Simulation summary

Q: What does r2SCAN+rVV10 give for La2SnAs4 [P-4m2]?
A: The average QTAIM charge of La is 1.57 e, the average QTAIM charge of Sn is 0.51 e and the average QTAIM charge of As is -0.91 e.

Q: What does DFT (r2SCAN) give for Ba2Ir3ZnSn4 [P-4m2]?
A: The average QTAIM charge of Ba is 1.28 e, the average QTAIM charge of Ir is -1.29 e, the average QTAIM charge of Zn is 0.00 e and the average QTAIM charge of Sn is 0.33 e.

Q: What does DFT (r2SCAN) give for RbAcF4 [P4/mmm]?
A: The average QTAIM charge of Rb is 0.91 e, the average QTAIM charge of Ac is 2.48 e and the average QTAIM charge of F is -0.85 e.

Task: estimate the DFT (r2SCAN) result for Ba6RhAu3 [P21/c].
Answer: average QTAIM charge of Ba 1.05 e, average QTAIM charge of Rh -1.83 e and average QTAIM charge of Au -1.49 e

Task: estimate the DFT (r2SCAN) result for CrMn2Fe [P4/mmm].
Answer: average QTAIM charge of Cr 0.23 e, average QTAIM charge of Mn 0.11 e and average QTAIM charge of Fe -0.45 e

Task: estimate the r2SCAN+rVV10 result for TiTa2Se6 [C2/m].
Answer: average QTAIM charge of Ti 1.65 e, average QTAIM charge of Ta 1.77 e and average QTAIM charge of Se -0.87 e

Task: estimate the DFT (r2SCAN) result for Sc5PdPt2 [Pbam].
Answer: average QTAIM charge of Sc 1.51 e, average QTAIM charge of Pd -2.44 e and average QTAIM charge of Pt -2.56 e

Task: estimate the r2SCAN+U result for RbMnNpBr6 [P-31c].
Answer: average QTAIM charge of Rb 0.88 e, average QTAIM charge of Mn 1.37 e, average QTAIM charge of Np 2.01 e and average QTAIM charge of Br -0.71 e

Q: What does r2SCAN+U give for K2BaPu3O12 [P-1]?
A: The average QTAIM charge of K is 0.91 e, the average QTAIM charge of Ba is 1.65 e, the average QTAIM charge of Pu is 2.76 e and the average QTAIM charge of O is -0.98 e.

Task: estimate the r2SCAN+rVV10 result for Ag2SbS3 [Imm2].
Answer: average QTAIM charge of Ag 0.45 e, average QTAIM charge of Sb 1.37 e and average QTAIM charge of S -0.76 e

Task: estimate the DFT (r2SCAN) result for Ra3Sc4O9 [R-3m].
Answer: average QTAIM charge of Ra 1.56 e, average QTAIM charge of Sc 2.05 e and average QTAIM charge of O -1.43 e

Q: What does r2SCAN+rVV10 give for Pb4O2SCl2 [C2/m]?
A: The average QTAIM charge of Pb is 1.25 e, the average QTAIM charge of O is -1.23 e, the average QTAIM charge of S is -1.07 e and the average QTAIM charge of Cl is -0.74 e.

Task: estimate the DFT (r2SCAN) result for VPd5Cu2 [I4/mmm].
Answer: average QTAIM charge of V 1.30 e, average QTAIM charge of Pd -0.35 e and average QTAIM charge of Cu 0.22 e

Q: What does r2SCAN+rVV10 give for Cs2Li3GaSe4 [Ibam]?
A: The average QTAIM charge of Cs is 0.79 e, the average QTAIM charge of Li is 0.88 e, the average QTAIM charge of Ga is 1.03 e and the average QTAIM charge of Se is -1.31 e.

Task: estimate the DFT (r2SCAN) result for YAuOTe [P4/nmm].
Answer: average QTAIM charge of Y 2.13 e, average QTAIM charge of Au -0.05 e, average QTAIM charge of O -1.44 e and average QTAIM charge of Te -0.64 e

Task: estimate the r2SCAN+U result for SrMo(PO4)2 [P-1].
Answer: average QTAIM charge of Sr 1.71 e, average QTAIM charge of Mo 2.40 e, average QTAIM charge of P 3.86 e and average QTAIM charge of O -1.48 e

Q: What does r2SCAN+rVV10 give for Y3ScTe6 [R-3]?
A: The average QTAIM charge of Y is 1.87 e, the average QTAIM charge of Sc is 1.71 e and the average QTAIM charge of Te is -1.22 e.

Q: What does DFT (r2SCAN) give for ordered Hf0.5Zr0.5AuGa [P-6m2]?
A: The average QTAIM charge of Hf is 1.60 e, the average QTAIM charge of Zr is 1.72 e, the average QTAIM charge of Au is -1.48 e and the average QTAIM charge of Ga is -0.18 e.

Task: estimate the DFT (r2SCAN) result for Nb2NiZn [P4/mmm].
Answer: average QTAIM charge of Nb 0.69 e, average QTAIM charge of Ni -0.83 e and average QTAIM charge of Zn -0.55 e

Q: What does DFT (r2SCAN) give for Ba2Au5Ga4 [Fmmm]?
A: The average QTAIM charge of Ba is 1.35 e, the average QTAIM charge of Au is -0.85 e and the average QTAIM charge of Ga is 0.39 e.

Q: What does r2SCAN+rVV10 give for La2S3 [Pnma]?
A: The average QTAIM charge of La is 1.91 e and the average QTAIM charge of S is -1.27 e.

Q: What does DFT (r2SCAN) give for SrRh(BO3)2 [R-3]?
A: The average QTAIM charge of Sr is 1.69 e, the average QTAIM charge of Rh is 1.75 e, the average QTAIM charge of B is 2.41 e and the average QTAIM charge of O is -1.38 e.

Q: What does DFT (r2SCAN) give for TlBa2BiO6 [C2/m]?
A: The average QTAIM charge of Tl is 1.65 e, the average QTAIM charge of Ba is 1.60 e, the average QTAIM charge of Bi is 2.55 e and the average QTAIM charge of O is -1.23 e.

Q: What does DFT (r2SCAN) give for WMo2 [Cmmm]?
A: The average QTAIM charge of W is -0.10 e and the average QTAIM charge of Mo is 0.05 e.

Q: What does DFT (r2SCAN) give for LiAmTi2O6 [Pmc21]?
A: The average QTAIM charge of Li is 0.91 e, the average QTAIM charge of Am is 2.11 e, the average QTAIM charge of Ti is 2.32 e and the average QTAIM charge of O is -1.28 e.

Task: estimate the DFT (r2SCAN) result for Sr4Sn2N [I41/amd].
Answer: average QTAIM charge of Sr 1.31 e, average QTAIM charge of Sn -1.60 e and average QTAIM charge of N -2.02 e

Q: What does r2SCAN+rVV10 give for Cs2Li2PaSe4 [C2/m]?
A: The average QTAIM charge of Cs is 0.78 e, the average QTAIM charge of Li is 0.87 e, the average QTAIM charge of Pa is 2.11 e and the average QTAIM charge of Se is -1.35 e.

Q: What does DFT (r2SCAN) give for Mg3Ag3Sn [P63/m]?
A: The average QTAIM charge of Mg is 1.52 e, the average QTAIM charge of Ag is -0.81 e and the average QTAIM charge of Sn is -2.12 e.

Q: What does DFT (r2SCAN) give for MgPt2Zn6 [C2/m]?
A: The average QTAIM charge of Mg is 1.61 e, the average QTAIM charge of Pt is -1.39 e and the average QTAIM charge of Zn is 0.19 e.

Q: What does r2SCAN+rVV10 give for NaPbCl3 [Cmcm]?
A: The average QTAIM charge of Na is 0.90 e, the average QTAIM charge of Pb is 1.32 e and the average QTAIM charge of Cl is -0.74 e.

Task: estimate the DFT (r2SCAN) result for Bi6Ti3MoO18 [P1].
Answer: average QTAIM charge of Bi 2.00 e, average QTAIM charge of Ti 2.31 e, average QTAIM charge of Mo 2.85 e and average QTAIM charge of O -1.21 e

Q: What does DFT (r2SCAN) give for CaMg9Au2 [I41/amd]?
A: The average QTAIM charge of Ca is 1.35 e and the average QTAIM charge of Au is -4.46 e.